{"compound": "KRbF2", "space_group": "Fm-3m", "method": "LDA", "formation energy [eV per atom]": -2.82}
{"compound": "AlGa2InAs4", "space_group": "Pmm2", "method": "HSE", "computed smallest direct gap [eV]": 1.258}
{"compound": "Al2Ga5SbAs6", "space_group": "R3m", "system": "+3% uniaxial strain parallel to [11-20]", "method": "SOGGA11", "computed band gap [eV]": 0.00}
{"compound": "CuBiO2", "space_group": "P6_3/mmc", "method": "GGA-PBEsol", "elastic constant C13 [GPa]": 97.61, "elastic constant C33 [GPa]": 202.6, "elastic constant C44 [GPa]": 7.46, "Poisson's ratio (Hill average)": 0.418}
{"compound": "MoZn3O6", "space_group": "R-3", "method": "r²SCAN", "hole mass (harmonic mean over directions) [m_e]": 2.630}
{"compound": "SnCu3", "space_group": "I4/mmm", "method": "TM", "computed band gap [eV]": 0.00, "lab value": "SnCu3 (phase not stated): band gap 0 eV (a metal, no gap)"}
{"compound": "Al3Pt2Mo2Ti", "space_group": "P4mm", "method": "GGA-PBEsol", "density of states within about 0.2 eV of the Fermi level [states/eV per atom]": 0.592}
{"compound": "Mg6GaAl", "space_group": "P4/mmm", "method": "HSE", "remark": "doubtful: the k-mesh, or the interpolation on it, may be too coarse", "density of states within about 0.2 eV of the Fermi level [states/eV per atom]": 0.369}
{"compound": "CuRu4Ti3", "space_group": "R-3m", "system": "constrained to the Ti3Ru4Al lattice", "method": "HSE", "computed band gap [eV]": 0.00}
{"compound": "In2WPO8", "space_group": "Cmmm", "method": "vdW-DF-C09", "density of states within about 0.4 eV of the Fermi level [states/eV per atom]": 0.195}
{"compound": "MgPb3S4", "space_group": "C2/m", "method": "HSE", "formation energy [eV per atom]": -0.78}
{"compound": "alpha-V2O5", "space_group": "Pmmn", "system": "-1% biaxial strain in the (001) plane", "method": "r²SCAN", "lowest optical phonon at the zone centre (negative if imaginary) [cm⁻¹]": 66.17, "mean electronic relative permittivity": 4.890, "long-wavelength refractive index (mean over directions)": 2.211, "lab value": "unstrained V2O5 (Pmmn): electronic permittivity 4, refractive index 2.42"}
{"compound": "In2GaF5", "space_group": "I4mm", "system": "+1% uniaxial strain along [110]", "method": "r2SCAN+rVV10", "energy relative to the unstrained cell [meV/atom]": 0.061, "uniaxial stress, positive in tension [GPa]": 0.103}
{"compound": "NiCsH", "space_group": "Cmcm", "method": "r2SCAN+rVV10", "density of states within about 0.2 eV of the Fermi level [states/eV per atom]": 0.323}
{"compound": "SrInSiH", "space_group": "P3m1", "method": "MGGAC", "computed smallest direct gap [eV]": 1.695}
{"compound": "Au3AgPd6Sb2", "space_group": "Cm", "method": "r²SCAN", "remark": "doubtful: it relaxed to a cell whose proportions differ from the given one's by over 8%; without LO-TO splitting", "highest zone-center phonon [cm⁻¹]": 183}
{"compound": "PbK2F6", "space_group": "P-3m1", "method": "r²SCAN", "highest zone-centre vibration of the computed cell [cm⁻¹]": 518.2}
{"compound": "Li2NaRbSe2", "space_group": "P4mm", "method": "HSE", "electron effective mass [electron masses]": 0.29}
{"compound": "WSi2C3", "space_group": "P3m1", "method": "GGA-PBEsol", "formation energy [eV per atom]": 0.12}
{"compound": "Cu2SrSiS3Se", "space_group": "P1", "method": "r²SCAN", "remark": "without LO-TO splitting", "highest zone-center phonon [cm⁻¹]": 511}
{"compound": "HgPtTi", "space_group": "P4/nmm", "method": "HSE", "volume [Å³ per atom]": 17.8}
{"compound": "Co9TiTa2", "space_group": "P-3m1", "system": "(0001)-plane biaxial strain: +1.5%", "method": "r2SCAN+SOC", "density of states within about 0.4 eV of the Fermi level [states/eV per atom]": 0.936, "energy relative to the unstrained cell [meV/atom]": 8.690, "mean in-plane stress, positive in tension [GPa]": 7.999}
{"compound": "Ga2In4As3Sb3", "space_group": "P3m1", "system": "+1% uniaxial strain parallel to [1-100]", "method": "PET-OMat-S (machine-learned potential)", "energy relative to the unstrained cell [meV/atom]": 0.520, "uniaxial stress, positive in tension [GPa]": 0.518}
{"compound": "Bi4SnSe7", "space_group": "P-3m1", "method": "LDA", "remark": "doubtful: the gap is so narrow that the bands may be inverted", "hole mass (harmonic mean over directions) [m_e]": 0.186}